First-principles data

1. HfZr2C2 in C2/c, #15: Ziman's formula (on r2SCAN's electron-phonon coupling, with PBEsol's spin-orbit correction) phonon-limited TCR at 300 K 0.442 % per K
2. Ti3VMo (100) in P21/m, #11: r²SCAN specific surface energy 2.02 J/m2
3. CdPo in F-43m, (331) surface: r²SCAN specific surface energy 0.30 J/m2
4. PaVO5 in C2/c, #15: r2SCAN+U calculated bandgap 3.23 eV
5. V6SiC3 in P21/m, #11: GGA-PBEsol net magnetic moment μ 0.00 μB per atom
6. SrHfN2 in P4/nmm: r²SCAN ρ 7.33 g/cm3, decomposition energy ΔEd (compound minus competing phases) -93 meV per atom
7. Rb2TiTeO6 in R3: HSE calculated bandgap 3.95 eV
8. Sr2Ag5Cd5 in Cmmm: r²SCAN electron-phonon resistivity at 300 K 13.3 uOhm cm
9. NiWO4 in P2/c: Boltzmann equation in r2SCAN+U (remark: without scattering by spins) κL,max/κL,min at 300 K from the r²SCAN+U phonon BTE 1.79, lattice thermal conductivity along the least conductive direction at 300 K (BTE, r2SCAN+U) 6.89 W/m-K, r2SCAN+U BTE lattice thermal conductivity κ_lat at 300 K, averaged over x, y and z 9.22 W/m-K
10. TiVGaC in P-3m1: r²SCAN net magnetic moment μ 0.00 μB per atom
11. Ag2BeSnSe4 in I-4, #82: HSE formation enthalpy -0.48 eV/atom
12. Ba2MnTeO6 in Fm-3m, #225: Boltzmann equation in r2SCAN+U (remark: without scattering by spins) κL,max/κL,min at 300 K from the r²SCAN+U phonon BTE 1.00, lattice thermal conductivity along the least conductive direction at 300 K (BTE, r2SCAN+U) 5.94 W/m-K, average κ_lat (r2SCAN+U, 300 K) 5.90 W/m-K